Calculated properties

HSE06 on r2SCAN geometries run on amorphous In-Ga-Zn oxide (In:Ga:Zn = 3:2:1), In atom (bonded to 5 O; 3.32 Å from the defect) at interstitial H (charge +1; as a hydroxyl; nearest metals Ga at 2.4 Å, In at 2.6 Å, Zn at 2.6 Å, Ga at 2.8 Å and In at 3.1 Å) (remark: such values missed their lab check, which had only other elements; a learned potential made the glass) finished: quadrupole coupling C_Q of ¹¹⁵In = -216 MHz
r²SCAN run on amorphous In-Ga oxide (In:Ga = 1:2), In atom (bonded to 6 O; 3.71 Å from the defect) at interstitial H (charge -1; as a hydroxyl; nearest metals Ga at 2.4 Å, In at 2.5 Å, In at 2.8 Å, Ga at 2.9 Å and Ga at 3.0 Å) (remark: such values missed their lab check, which had only other elements; a learned potential made the glass; it may ionize in a larger cell; metals trap two of the electrons, and in HSE06 such forms are almost never as stable as charge +1) finished: quadrupole coupling C_Q of ¹¹⁵In = 165 MHz, field-gradient asymmetry η = 0.29
HSE06 on r2SCAN geometries run on amorphous In2O3, In atom (bonded to 5 O; 3.17 Å from the defect) at an O vacancy holding one H (charge -1; as H on metal; the missing O was bonded to 3 In; nearest metals In at 2.1 Å, In at 2.4 Å, In at 2.5 Å, In at 3.2 Å and In at 3.6 Å) (remark: such values missed their lab check, which had only other elements; a learned potential made the glass; it may ionize in a larger cell; metals trap two of the electrons, and in HSE06 such forms are almost never as stable as charge +1; includes a lasting rearrangement of the glass) finished: quadrupole coupling C_Q of ¹¹⁵In = 196 MHz
r²SCAN run on amorphous In-Ga oxide (In:Ga = 2:1), In atom (bonded to 6 O at 2.08 to 2.51 Å), defect-free, quenched sample 1 (remark: such values missed their lab check, which had only other elements; a learned potential made the glass; the sign means little, as η is near 1) finished: quadrupole coupling C_Q of ¹¹⁵In = -202 MHz, field-gradient asymmetry η = 1
HSE06 on r2SCAN geometries run on low-density a-InGaZnO4 (ρ = 5.53 g/cm³), In atom (bonded to 6 O; 3.71 Å from the defect) at an O vacancy holding one H (charge +1; as H on metal; the missing O was bonded to 1 In and 2 Zn; nearest metals Zn at 1.5 Å, Zn at 1.6 Å, In at 2.5 Å, Ga at 2.9 Å and Zn at 3.4 Å) (remark: such values missed their lab check, which had only other elements; a learned potential made the glass; the sign means little, as η is near 1) finished: quadrupole coupling C_Q of ¹¹⁵In = 161 MHz
HSE06 on r2SCAN geometries run on amorphous phase of In-Ga-Zn-O with 3:1:1 cation stoichiometry, In atom (bonded to 5 O; to 6 O without the defect; 3.86 Å from the defect) at an O vacancy (charge 0; the missing O was bonded to 3 In and 1 Ga; nearest metals Ga at 1.6 Å, In at 1.8 Å, In at 2.4 Å, In at 2.7 Å and In at 3.4 Å) (remark: such values missed their lab check, which had only other elements; a learned potential made the glass) finished: quadrupole coupling C_Q of ¹¹⁵In = 268 MHz
r²SCAN run on a-In-Zn-O (cation ratio In:Zn = 1:1), In atom (bonded to 5 O at 2.09 to 2.19 Å), undefected host, quenched structure no. 3 (remark: such values missed their lab check, which had only other elements; a learned potential made the glass; the sign means little, as η is near 1) finished: quadrupole coupling C_Q of ¹¹⁵In = 142 MHz, field-gradient asymmetry η = 0.90
r²SCAN run on amorphous phase of In-Ga-Zn-O with 2:1:3 cation stoichiometry, In atom (bonded to 5 O and 1 H; to 6 O without the defect; 2.04 Å from the defect) at an O vacancy holding two H (charge 0; as two H on metals; the missing O was bonded to 1 In, 1 Ga and 2 Zn; nearest metals Ga at 1.9 Å, Zn at 2.1 Å, Zn at 2.1 Å, In at 2.4 Å and Zn at 3.3 Å) (remark: such values missed their lab check, which had only other elements; a learned potential made the glass) finished: quadrupole coupling C_Q of ¹¹⁵In = 192 MHz, field-gradient asymmetry η = 0.57
HSE06 on r2SCAN geometries run on amorphous phase of In-Ga-Zn-O with 2:1:1 cation stoichiometry, In atom (with a share of the trapped electrons; neighbours O at 2.14, 2.16, 2.28 and 2.60 Å; nearest metal In at 2.84 Å; 4.36 Å from the defect) at interstitial H (charge -1; as a hydroxyl; nearest metals Ga at 2.4 Å, In at 2.5 Å, In at 2.6 Å, Zn at 2.7 Å and In at 3.0 Å) (remark: such values missed their lab check, which had only other elements; a learned potential made the glass; it may ionize in a larger cell; metals trap two of the electrons, and in HSE06 such forms are almost never as stable as charge +1) finished: quadrupole coupling C_Q of ¹¹⁵In = -387 MHz, field-gradient asymmetry η = 0.54
LAK on r2SCAN geometries run on amorphous phase of In-Ga-Zn-O with 4:2:3 cation stoichiometry, In atom (bonded to 6 O; 2.77 Å from the defect) (the higher in coupling of 2 such) at interstitial H (charge -1; as a hydroxyl; nearest metals Zn at 2.4 Å, Zn at 2.6 Å, Ga at 2.7 Å, In at 2.8 Å and In at 2.8 Å) (remark: such values missed their lab check, which had only other elements; a learned potential made the glass; metals trap two of the electrons, and in HSE06 such forms are almost never as stable as charge +1) finished: quadrupole coupling C_Q of ¹¹⁵In = 125 MHz
HSE06 on r2SCAN geometries run on amorphous phase of In-Ga-Zn-O with 1:1:2 cation stoichiometry, In atom (bonded to 5 O at 2.03 to 2.30 Å), undefected host, quenched structure no. 2 (remark: such values missed their lab check, which had only other elements; a learned potential made the glass) finished: quadrupole coupling C_Q of ¹¹⁵In = -235 MHz
HSE06 on r2SCAN geometries run on amorphous phase of In-Ga-Zn-O with 4:1:1 cation stoichiometry, In atom (neighbours O at 2.08, 2.11, 2.17, 2.21 and 2.25 Å; nearest metal Zn at 3.15 Å; 2.44 Å from the defect) at an O vacancy (charge +2; the missing O was bonded to 3 In and 1 Zn; nearest metals Zn at 2.1 Å, In at 2.4 Å, In at 2.7 Å, In at 2.8 Å and Ga at 3.2 Å) (remark: such values missed their lab check, which had only other elements; a learned potential made the glass; includes a lasting rearrangement of the glass) finished: quadrupole coupling C_Q of ¹¹⁵In = 326 MHz, field-gradient asymmetry η = 0.34
HSE06 on r2SCAN geometries run on amorphous phase of In-Ga-Zn-O with 3:1:2 cation stoichiometry, In atom (bonded to 5 O at 2.06 to 2.31 Å), undefected host, quenched structure no. 5 (remark: such values missed their lab check, which had only other elements; a learned potential made the glass; the sign means little, as η is near 1) finished: quadrupole coupling C_Q of ¹¹⁵In = 127 MHz
LAK on r2SCAN geometries run on amorphous In-Ga-Zn oxide (In:Ga:Zn = 5:1:3), In atom (bonded to 5 O; 3.09 Å from the defect) at interstitial H (charge +1; as a hydroxyl; nearest metals Zn at 2.4 Å, In at 2.6 Å, Ga at 2.6 Å, In at 2.8 Å and In at 3.1 Å) (remark: such values missed their lab check, which had only other elements; a learned potential made the glass) finished: quadrupole coupling C_Q of ¹¹⁵In = 213 MHz
HSE06 on r2SCAN geometries run on a-In-Zn-O (cation ratio In:Zn = 2:1), In atom (bonded to 6 O; 3.28 Å from the defect) at an O vacancy (charge 0; the missing O was bonded to 3 In; nearest metals In at 1.7 Å, In at 1.8 Å, In at 2.8 Å, In at 3.3 Å and In at 3.7 Å) (remark: such values missed their lab check, which had only other elements; a learned potential made the glass) finished: quadrupole coupling C_Q of ¹¹⁵In = -214 MHz
HSE06 on r2SCAN geometries run on amorphous In-Zn oxide (In:Zn = 1:2), In atom (bonded to 5 O at 2.05 to 2.19 Å), defect-free, quenched sample 2 (remark: such values missed their lab check, which had only other elements; a learned potential made the glass) finished: quadrupole coupling C_Q of ¹¹⁵In = -75 MHz
r2SCAN with semicore states run on amorphous phase of In-Ga-Zn-O with 10:1:1 cation stoichiometry, In atom (bonded to 5 O at 2.07 to 2.17 Å) (the lower in coupling of 2 such), undefected host, quenched structure no. 2 (remark: such values missed their lab check, which had only other elements; a learned potential made the glass) finished: quadrupole coupling C_Q of ¹¹⁵In = 214 MHz
HSE06 on r2SCAN geometries run on amorphous In-Ga oxide (In:Ga = 1:1), In atom (bonded to 5 O; to 6 O without the defect; 3.68 Å from the defect) at interstitial H (charge -1; as H on metal; nearest metals Ga at 1.7 Å, In at 2.0 Å, Ga at 3.3 Å, In at 3.3 Å and In at 3.4 Å) (remark: such values missed their lab check, which had only other elements; a learned potential made the glass; usually not the lowest form at this charge) finished: quadrupole coupling C_Q of ¹¹⁵In = 265 MHz
LAK on r2SCAN geometries run on amorphous phase of In-Ga-Zn-O with 2:2:1 cation stoichiometry, In atom (bonded to 6 O at 2.13 to 2.35 Å), undefected host, quenched structure no. 1 (remark: such values missed their lab check, which had only other elements; a learned potential made the glass) finished: quadrupole coupling C_Q of ¹¹⁵In = 194 MHz